Simulation summary

compound, symmetry, functional, ⟨ε_∞⟩, directionally averaged long-wavelength refractive index
BaSn3O4, P-62c, r2SCAN+D3(BJ), 5.625, 2.372